With PBEsol on HSE06 geometries, we obtain for a substitutional Cu impurity at the Zr site (Cu_Zr) in monoclinic ZrO2 (charge -2, spin 1/2, about C1 symmetry, nucleus: O with 1 Cu at 1.91 Å and 2 Zr at 1.99 to 2.11 Å, 1.91 Å from the atom with the most spin) a Fermi contact hyperfine coupling a_iso of ¹⁷O of -41.0 MHz, an anisotropic ¹⁷O hyperfine coupling constant b (A∥ = a + 2b) of -13.3 MHz, a ¹⁷O quadrupole coupling constant of -3.03 MHz and a spin-up minus spin-down electron count in the atom's Voronoi cell of 0.082 electrons.